Computed values

| compound | symmetry | system | theory | remark | result |
|---|---|---|---|---|---|
| I41/amd Sn(101) on I41md TaP(101) | - | - | r²SCAN+rVV10 | - | ideal work of separation (W_sep) 1.98 J/m^2; minimum distance across the interface d_min 2.64 angstrom; contact potential difference V_CPD -0.634 eV |
| tetragonal Zr2Ni (101) on top of tetragonal Pd4S (001) | - | - | r²SCAN+rVV10 | - | ideal work of separation (W_sep) 4.98 J/m^2; minimum distance across the interface d_min 2.56 angstrom; contact potential difference V_CPD -1.17 eV |
| F-43m CdTe(100) on Fm-3m CdO(100) | - | - | r²SCAN+rVV10 with HSE06 band edges | - | valence band offset (film relative to the substrate) 0.880 eV; conduction band offset (film relative to the substrate) 1.29 eV |
| ordered Bi2Se1.5S1.5 | Pmc2_1 | (013) surface plane | r²SCAN+D4 | - | surface energy 0.33 J/m^2 |
| cubic NiAl (110) on top of orthorhombic Ni3B (010) | - | - | r²SCAN+rVV10 | - | ideal work of separation (W_sep) 4.16 J/m^2; minimum distance across the interface d_min 2.24 angstrom; contact potential difference V_CPD -0.0605 eV |
| vertical SnO/BiOI heterostructure of monolayers | - | - | HSE06 with r²SCAN's spin-orbit shift | - | calculated bandgap of the bottom layer 2.01 eV; calculated bandgap of the top layer 3.96 eV |
| Fm-3m Al(111) on P4/mbm KAlF4(102), fit 3 | - | - | r²SCAN+rVV10 with HSE06 band edges | this method failed a lab check: a barrier's change between two metals on one substrate | Schottky barrier height for electrons 2.44 eV; Schottky barrier height for holes 7.25 eV |
| PbFCl-type NdOCl (001)/cubic Ag3PO4 (100) heterostructure | - | - | r²SCAN+rVV10 with HSE06 band edges | 4f levels left out | valence band offset (film relative to the substrate) -0.799 eV; conduction band offset (film relative to the substrate) 3.37 eV |
| face-centered cubic Ag (100) on top of trigonal CaSb2O6 (10-12) | - | - | r²SCAN+rVV10 | - | minimum distance across the interface d_min 2.21 angstrom; interface dipole (ID) -1.03 eV |
| vertical WTeSe/W0.5Mo0.5S2 heterostructure of monolayers | - | - | HSE06 with r²SCAN's spin-orbit shift | - | calculated bandgap of the bottom layer 2.05 eV; calculated bandgap of the top layer 1.49 eV |
| hexagonal C (0001) on top of rhombohedral In6WO12 (0001) | - | - | r²SCAN+rVV10 | this method failed a lab check: work of separation | ideal work of separation (W_sep) 0.375 J/m^2 |
| film of fcc Cu (100) on spinel MgIn2S4 (100) | - | - | r²SCAN+rVV10 with HSE06 band edges | this method failed a lab check: a barrier's change between two metals on one substrate | Schottky barrier height for electrons 0.423 eV; Schottky barrier height for holes 2.30 eV |
| α-Al (100) on top of tetragonal BiOI (001) | - | - | r²SCAN+rVV10 | - | minimum distance across the interface d_min 3.52 angstrom; interface dipole (ID) -0.239 eV |
| AgMg (110) deposited on Sr-ended SrHfO3 (101) (orthorhombic perovskite type) | - | - | r²SCAN+rVV10 with HSE06 band edges | - | Schottky barrier height for electrons 2.69 eV |
| beta-NaFeO2-type CdGeN2 | - | - | HSE06 with spin-orbit coupling where it matters, over all directions | - | average electron effective mass 0.19 m₀ |
| Fe2MnSi | Fm-3m | (111) surface plane | r²SCAN | - | surface energy 2.40 J/m^2 |